DFT results

optB86b-vdW on r2SCAN geometries run on Mo2N (I41/amd), dissolved Cu, rich limits set by the pure elements or spontaneous vacancies, ignoring other compounds (remark: the same calculation in r2SCAN missed its lab check; the host's order may not be its lowest; the perfect host can distort, which makes this less sure; may not be converged with the cell's size; this route is in doubt) finished: equilibrium activation energy for diffusion by the Mo vacancy mechanism, relative to its most stable site (Mo-rich limit) = 3.16 eV, N-rich equilibrium activation enthalpy of diffusion via V_Mo, with its most stable site as the zero of energy = 2.91 eV
optB86b-vdW on r2SCAN geometries run on molybdenum carbide (Mo2C) (Pbcn), Al solute, rich limits set by the pure elements or spontaneous vacancies, ignoring other compounds (remark: the same calculation in r2SCAN missed its lab check) finished: equilibrium activation energy for diffusion by the Mo vacancy mechanism, relative to its most stable site (Mo-rich limit) = 5.27 eV, C-rich equilibrium activation enthalpy of diffusion via V_Mo, with its most stable site as the zero of energy = 4.99 eV